| Compound | Symmetry | Case | Functional | Result | expt. |
|---|---|---|---|---|---|
| SnGeSTe | R3m, No. 160 | -3.6% biaxial strain in the (0001) plane, other dimensions held | rev-vdW-DF2 | lowest zone-center optical phonon frequency (negative if imaginary) 72.63 1/cm | - |
| MoS2 | - | sheet, +3.6% biaxial strain in its plane | LDA | lowest zone-center optical phonon frequency (negative if imaginary) 278.5 1/cm | - |
| GeSSe | P-3m1, No. 164 | - | LDA | lowest zone-center optical phonon frequency (negative if imaginary) 28.46 1/cm | - |
| NbAlN2 | P-3m1, No. 164 | +1.2% biaxial strain in the (0001) plane | MACE-MPA-0 (machine-learned potential) | lowest zone-center optical phonon frequency (negative if imaginary) 144.3 1/cm | - |
| GaAl2B2N5 | R3m | -2.4% uniaxial strain along [0001] | GGA-PBE | lowest zone-center optical phonon frequency (negative if imaginary) 111.9 1/cm; average high-frequency dielectric constant 4.995; zero-frequency electronic refractive index (directional average) 2.235; extraordinary minus ordinary refractive index -0.068 | - |
| monoclinic KO3Cl | P2_1/m, No. 11 | +0.75% shear strain between [100] and [010] | GGA-PBEsol | lowest zone-center optical phonon frequency (negative if imaginary) 52.46 1/cm; average high-frequency dielectric constant 2.313; zero-frequency electronic refractive index (directional average) 1.521 | unstrained KO3Cl (monoclinic, P21/m): refractive index = 1.409 (at 589 nm, lower of two listed indices) |
| SnSi2Ge3 | I-4m2, No. 119 | -1.5% biaxial strain in the (001) plane | GGA-PBEsol | lowest zone-center optical phonon frequency (negative if imaginary) 55.07 1/cm | - |
| YScPb | I4/mmm, No. 139 | - | PET-OMat-S (machine-learned potential) | lowest zone-center optical phonon frequency (negative if imaginary) 58.86 1/cm | - |